Compound & System & Functional & Remark & Lowest segregation energy relative to an interstitial site in bulk CuAl2 (negative = favored) [eV] \\
\hline
interstitial C at the Al-terminated θ-CuAl2(001)/N-terminated WC-type TaN(0001) coincidence interface & 1.08 nm² of interface per solute atom, surface cell ratio 3:15, relative rotation 15°, residual TaN strain 0.1% / -3.7% & DFT-r2SCAN & not checked against measurements; an idealized interface, with no sites tried inside the TaN & -0.53 \\